First-principles data

rutile hafnium(IV) oxide, (110) facet, 3.5 Å film | DFT (PBE) | surface energy per unit area 1.97 J/m2
ordered Hf0.2Ti0.8N (I4/m, tetragonal), (001) facet, 6.5 Å film | DFT (PBE) | DOS within ~0.2 eV of EF 0.460 states/eV per atom
ordered NiGe0.5Si0.5 (P21/m, monoclinic), (001) facet, 11.5 Å film | DFT (LDA) | E_vac − EF 4.55 eV
Co2Cu3 (Immm, orthorhombic), (001) facet, 6.3 Å film | DFT (PBEsol) | surface energy per unit area 3.25 J/m2
Janus PtSSe (P3m1, trigonal), ultrathin sheet, 5 layers | PBE+D3(BJ) | cleavage energy 0.76 J/m2
orthorhombic tungsten(IV) telluride | DFT (LDA) | DOS within ~0.4 eV of EF 0.298 states/eV per atom
ordered Cd0.5Zn0.5Se (P3m1, trigonal), (11-20) facet, 4.2 Å film | PBE+D3(BJ) | IP 6.05 eV
CrFeO3 (R32, rhombohedral), V_Fe^{0} defect, 40-atom cell | DFT (PBEsol) | average outward relaxation of the first-neighbor shell around the defect 0.098 angstrom | largest displacement of a host atom 0.247 angstrom
PbCdSTe (R3m, rhombohedral) | DFT (PBE) | computed largest energy gap near the Fermi level 0.327 eV | computed HOMO-LUMO energy gap ΔEHL 0.327 eV
InAs (indium monoarsenide), (110) slab, about 9 Å thick, with P for the outermost As | RPBE+D3(BJ) | electron affinity 4.17 eV
Ti4SnGeO12 (C222, orthorhombic) | AM05 | electron effective mass m* 2.72 m₀
Sn3S2Se4 (Cm, monoclinic) | PBE+D3(BJ) | electron effective mass m* 0.29 m₀